First-principles data

At the SCAN level, tetragonal Zn4Te2SeS (space group P-42m) shows a hole eff. mass (directional harmonic avg.) of 0.250 mₑ.
At the GGA-PBE level, trigonal AlGa2B3N3P3 (space group P31m) shows a hole eff. mass (directional harmonic avg.) of 0.416 mₑ, a G_H of 116.6 GPa, a Hill Young's modulus E_H of 280.7 GPa, a Γ-point frequency of the computational cell's topmost phonon branch of 850.2 cm^-1 and a mixing enthalpy with respect to P3m1 AlBNP and P3m1 GaBNP of -0.308 meV atom⁻¹.
At the LDA level, cubic BST50 (space group Fm-3m) (remark: doubtful) shows a hole eff. mass (directional harmonic avg.) of 1.098 mₑ.
According to GGA-PBE, Zn3CdO4 (space group P-43m) has a hole eff. mass (directional harmonic avg.) of 0.209 mₑ, a G_H of 32.80 GPa, a Hill Young's modulus E_H of 90.09 GPa, a Γ-point frequency of the computational cell's topmost phonon branch of 490.8 cm^-1, a mixing enthalpy with respect to F-43m ZnO and F-43m CdO of 22.01 meV atom⁻¹ and a polycrystalline Poisson's ratio ν (Hill average) of 0.373.
At the r2SCAN+D3(BJ)-ATM level, monoclinic Al2In2GaP5 (space group Pm) shows a hole eff. mass (directional harmonic avg.) of 0.268 mₑ.
According to GGA-PBE, Sc3Al2N5 (space group Immm) has a hole eff. mass (directional harmonic avg.) of 0.417 mₑ, a G_H of 148.8 GPa, a Hill Young's modulus E_H of 362.0 GPa, a polycrystalline Poisson's ratio ν (Hill average) of 0.217 and a longitudinal sound speed in the polycrystalline material of 9.942 km/s.
At the LDA level, monoclinic HfZrS3Se (space group Cm) shows a hole eff. mass (directional harmonic avg.) of 0.537 mₑ.
According to GGA-PBEsol, tetragonal SnSi2Ge3 (space group I-4m2) (remark: doubtful: the gap is so narrow that the bands may be inverted) has a hole eff. mass (directional harmonic avg.) of 0.077 mₑ.
At the LDA level, a two-dimensional crystal of monoclinic BiSbS3 (space group P2_1/m) (2 ML) (remark: doubtful) shows a hole eff. mass (directional harmonic avg.) of 1.346 mₑ.
According to LAK, monoclinic PbCdHgSeTe2 (space group Cm) (remark: doubtful) has a hole eff. mass (directional harmonic avg.) of 0.618 mₑ.
According to PBE+D3, monoclinic Cd4SnSiO8 (space group P2/m) (remark: doubtful) has a hole eff. mass (directional harmonic avg.) of 4.481 mₑ.
At the GGA-PBE level, cubic NaLi3H4 (space group Pm-3m) (remark: doubtful) shows a hole eff. mass (directional harmonic avg.) of 0.693 mₑ.